First-principles data

1. Br8 Pb2 Pu1 Rb1 in P2/m: r2SCAN+rVV10 calculated E_gap 0.95 eV
2. Gd1 Li1 O2 in Pnma: HSE06 hybrid DFT calculated E_gap 5.96 eV